{"compound": "Mg3MnFe2", "space_group": "Fd-3m", "method": "DFT-PBE", "volume [Å3/atom]": 16.2}
{"compound": "NbTaLa2O8", "space_group": "P2", "method": "DFT-PBEsol", "volume [Å3/atom]": 13.5}